Simulation summary

Within r²SCAN, the (101) facet of ZrAl$_3$ (zirconium trialuminide) [#139] (D023 structure, 15.6 Å slab, relaxed in the 1×1 cell, cut between atomic planes 0.49 Å apart, with Al outermost on both sides, on one of the slab's two faces, for the Al atom 0.56 Å below the outermost atom) is found to have an outward displacement from the bulk site of -0.04 Å, a lateral displacement from the bulk site of 0.21 Å, a Bader charge of -0.14 e and a shortest Al-Al distance of 2.8 Å.

An O atom (bonded to 1 In and 2 Ga at 1.90 to 2.07 Å) in amorphous In-Ga oxide (In:Ga = 1:2) (defect-free, quenched sample 8) was studied in LAK on r2SCAN geometries (remark: such values missed their lab check; a learned potential made the glass), where its quadrupole coupling C_Q of ¹⁷O equals 3.93 MHz.

Within r²SCAN, cleavage on the (10-11) plane of LiNbO3 [R3c] (LiNbO3-type structure, a corrugated cut whose sides interlock by 0.60 Å, with O outermost on both sides) (remark: this cut was chosen for its relaxed work, and a flat one may break fewer bonds; on a k-mesh that may miss the band edges) is found to have a calculated band gap (at a rigid opening of 0.15 Å) of 3.89 eV, a calculated band gap (at a rigid opening of 0.3 Å) of 3.62 eV, a calculated band gap (at a rigid opening of 0.45 Å) of 3.34 eV, a calculated band gap (at a rigid opening of 0.6 Å) of 3.09 eV, a calculated band gap (at a rigid opening of 0.66 Å) of 3.01 eV and a calculated band gap (at a rigid opening of 0.8 Å) of 2.86 eV.

Within binary-encounter-Bethe (BEB) theory on Hartree-Fock orbitals with an ωB97M-V threshold, gaseous B(SiMe3)Cl2 (name: dichloro(trimethylsilyl)borane) (remark: this method missed its lab check) is found to have a peak total electron-impact ionization cross section of 19.5 Å².

Within ωB97X-V, the transition state for the gas-phase ligand-exchange reaction WF$_6$ + In(CH$_3$)$_3$ → W(CH$_3$)F$_5$ + In(CH$_3$)$_2$F (on the singlet surface) is found to have a magnitude of the imaginary frequency of 117 cm-1 and a total Hirshfeld charge on the first reactant's atoms of -0.02 e.

Within GGA-PBEsol, N transport along the coincidence interface of Cu(111) with TaN(0001) of WC type, Ta-terminated (4:3 coincidence cell, rotation angle 30°, TaN strained by -0.6% and -0.6%) (remark: the same calculation in r2SCAN missed its lab check; an idealized interface) is found to have a segregation energy from its most stable site in bulk Cu (negative if bound) of -2.71 eV.

B on Ge's site in α-quartz GeO2 [P3121] (net spin 2 μB at charge +1 and 1 μB at charge 0, in a metastable form at charge 0) was studied in DD-r2SCAN (remark: the same atoms are lower as another defect; such values missed their lab check), where its relaxation energy (charge +1, from the geometry of charge 0) equals 1.34 eV, its Huang Rhys factor (charge +1, from the geometry of charge 0) equals 31, its effective phonon energy (charge +1, along the +1/0 configuration coordinate) equals 38 meV, its relaxation energy (charge 0, from the geometry of charge +1) equals 1.83 eV, its Huang Rhys factor (charge 0, from the geometry of charge +1) equals 54 and its effective phonon energy (charge 0, along the +1/0 configuration coordinate) equals 31 meV.

Within r2SCAN+rVV10//rev-vdW-DF2, CH$_3$ on ethylbenzene-modified Mo(321) (1.2 ethylbenzene molecules nm⁻²) (1.67 nm² cell, PhEt: ethylbenzene) (remark: the same calculation in rev-vdW-DF2 missed its lab check on clean surfaces; the clean surface's cell may differ in width) is found to have a change in adsorption energy from the clean surface (positive if weaker) of 0.03 eV.

Within r²SCAN, a Zn atom (bonded to 5 O; 3.92 Å from the defect) at an O vacancy (charge 0; the missing O was bonded to 1 In and 2 Ga; nearest metals Ga at 1.5 Å, In at 1.9 Å, Ga at 2.4 Å, Ga at 3.3 Å and Ga at 3.7 Å) in a-In–Ga–Zn–O with cation ratio In:Ga:Zn = 2:3:1 (remark: such values missed their lab check; a learned potential made the glass) is found to have a quadrupole coupling C_Q of ⁶⁷Zn of 14.0 MHz and a field-gradient asymmetry η of 0.62.

An O atom (neighbours Ga at 1.89 Å (which has 4 O), Ga at 1.93 Å (3 O), Zn at 2.02 Å (5 O), In at 2.35 Å (5 O); 2.51 Å from the defect) at an O vacancy holding one H (charge +1; as H on metal; the missing O was bonded to 2 In, 1 Ga and 1 Zn; nearest metals Ga at 1.9 Å, Zn at 2.1 Å, In at 2.3 Å, In at 2.7 Å and In at 3.2 Å) in a-In–Ga–Zn–O with cation ratio In:Ga:Zn = 3:2:1 was studied in HSE06 on r2SCAN geometries (remark: such values missed their lab check; a learned potential made the glass; the sign means little, as η is near 1), where its quadrupole coupling C_Q of ¹⁷O equals -3.35 MHz and its field-gradient asymmetry η equals 0.97.

An ordered monolayer of the carboxylic acid C12H22O2 (R-COOH → RCOO* + H*, R = undec-10-enyl, H* on a surface anion) on pristine (110) surface of rutile SnO$_2$ (2.33 molecules per square nanometre, with 1 in the computational cell) was studied in optB88-vdW on rev-vdW-DF2 geometries (remark: not checked against measurements; sensitive to the slab's thickness), where its reaction energy per molecule (from the uncoated surface and the gas, negative if favourable) equals -3.70 eV.

Within DD-r2SCAN, an Al–N defect pair (Al$_\text{La}$–N$_\text{O}$) in A-lanthanum oxide (lowest-energy configuration for each charge state) (remark: the supercell may bias an open shell's anisotropy; not checked against measurements) is found to have a slope of the formation energy with tensile biaxial strain in the (001) plane (charge +4, Fermi level at the valence band top) of -26 meV/%, a slope of the formation energy with tensile strain under uniaxial stress along [100] (charge +4, Fermi level at the valence band top, minimum over orientations) of -32 meV/% and a slope of the formation energy with tensile strain under uniaxial stress along [100] (charge +4, Fermi level at the valence band top, maximum over orientations) of 21 meV/%.

Within r²SCAN, O vacancy with 2 added H atoms near the amorphous HfO$_2$/amorphous SiO$_2$ interface (distance from interface 1 into the amorphous HfO$_2$: 2.7 Å) (remark: one site in one model; includes a wider rearrangement of the stack; a lower structure may be missing; not checked against measurements) is found to have a binding energy (positive if bound) relative to 2 free H atoms (charge +2 before and after) of 4.97 eV and a binding energy (positive if bound) relative to 2 free H atoms (Fermi level at mid-gap of amorphous HfO2) of 4.97 eV.

Si replacing Ga near the interface of Si$_3$N$_4$ on the polar GaN surfaces (interface 1 (Si$_3$N$_4$ on Ga-polar GaN(0001)), 5.9 Å into the GaN) was studied in r²SCAN (remark: one site in one model; shallow levels aren't counted), where its stable charge across the gap of GaN equals 1 e.

Mo substituting for Co at the coincidence interface of Si-terminated CoSi2(111) with Ru(0001) (substituting for Co 1.4 Å from the interface plane, one solute atom per 0.86 nm², matched at 7:13 surface cells, rotated by 5.2°, Ru strained by 2% and 2%) was studied in r²SCAN (remark: not checked against measurements; an idealized interface, with no sites tried inside the Ru), where its segregation energy from its most stable form, off the lattice sites beside an empty Co site, in bulk CoSi2 (negative if bound) equals -1.18 eV.

Within RPBE//rev-vdW-DF2, the reaction Cu(CF2C(O)CHC(CF3)O)(hfac)* → Cu(hfac)* + CF2C(O)CHC(CF3)O* on Al/Cu-terminated η2-CuAl(001) (axes b < c < a) (hfac: hexafluoroacetylacetonate) (remark: the barrier may be too low, as DFT didn't follow the whole path) is found to have an activation barrier from the adsorbed reactant of 0.10 eV.